Simulation summary

Crystal & Symmetry & Method & Remark & Magnetic moment per atom [μB per atom] \\
\hline
FeYB$_2$O$_6$ & R$\bar{3}$, No. 148 & r2SCAN+rVV10 & not the ground state & 0.50 \\
ordered VS$_{0.5}$Te$_{1.5}$ & P$\bar{3}$m1, No. 164 & r2SCAN+rVV10 & - & 0.33 \\